{"compound": "quadruple perovskite CaCu3Mn4O12", "space_group": "Im-3", "system": "at 600 K", "method": "r2SCAN+U", "lattice heat conductivity [W/m·K]": 7.7, "phonon thermal conductivity for a grain size of 100 nm [W/m·K]": 5.6, "thermal diffusivity of the lattice [mm²/s]": 1.9}
{"compound": "Pu5Pt3", "space_group": "P63/mcm", "method": "r²SCAN", "platinum electric field gradient (V_zz) [×10²¹ V/m²]": -11.5, "platinum electric field gradient (EFG) asymmetry parameter": 0.60}
{"compound": "TiAuSi", "space_group": "Pnma", "system": "197Au nuclear gamma resonance (NGR) spectrum", "method": "r²SCAN", "Mössbauer quadrupole splitting of gold [mm/s]": -1.06, "gold electric field gradient (V_zz) [×10²¹ V/m²]": -8.90, "gold electric field gradient (EFG) asymmetry parameter": 0.87}
{"compound": "Fe₆Co", "space_group": "C2/m", "method": "r²SCAN", "elastic constant C25 [GPa]": -8.3, "elastic constant C35 [GPa]": -23.1}
{"compound": "Mg2GeSe4", "space_group": "Pnma", "system": "Mn on Mg's site, site 4a at 0 0 0, in the growth that favours it most", "method": "r2SCAN with HSE06 band edges", "formation energy at the VBM for charge state +2 [eV]": -0.77, "formation energy at the VBM for charge state +1 [eV]": -0.62, "formation energy at the VBM for charge state 0 [eV]": 0.06}
{"compound": "HgAlIO6", "space_group": "P-31c", "method": "r²SCAN", "mercury electric field gradient (V_zz) [×10²¹ V/m²]": -6.79, "mercury electric field gradient (EFG) asymmetry parameter": 0.00, "absolute value of the nuclear quadrupole coupling constant of mercury [MHz]": 63.6, "highest nuclear quadrupole resonance frequency of mercury [MHz]": 31.8}
{"compound": "TiVS₄", "space_group": "C2/m", "method": "r2SCAN + SOC", "m_L(V) with the spin axis along [0.16 0 1] [μB]": -0.020}
{"compound": "Y₂CBi", "space_group": "R3̄m", "method": "r²SCAN", "visible light transmission (VLT) through a 10 nm film [%]": 31}
{"compound": "NaGdS₂", "space_group": "R3̄m", "method": "r2SCAN + SOC", "magnetocrystalline anisotropy constant [MJ/m³]": 0.019, "magnetic anisotropy energy (MAE) [meV per magnetic atom]": 0.011}
{"compound": "BaAu₂GeSe₄", "space_group": "I222", "method": "r2SCAN+rVV10", "absolute value of the nuclear quadrupole coupling constant of gold [MHz]": 519, "highest nuclear quadrupole resonance frequency of gold [MHz]": 260, "germanium electric field gradient (EFG) asymmetry parameter": 0.26}
{"compound": "rhombohedral Bi₂Te₃(0001) with an orthorhombic Ag₃PS₄(010) overlayer", "method": "r2SCAN+rVV10 with HSE06 band edges", "VBO (Ag₃PS₄ relative to Bi₂Te₃) [eV]": -0.52, "CBO (Ag₃PS₄ relative to Bi₂Te₃) [eV]": 1.69}
{"compound": "CuAl2AsSe2", "space_group": "I-4m2", "method": "r²SCAN", "largest linear electro-optic coefficient [pm/V]": 0.28, "(n³r)_max [pm/V]": 5.57, "maximum n³r/ε with ε along the applied field [pm/V]": 0.59}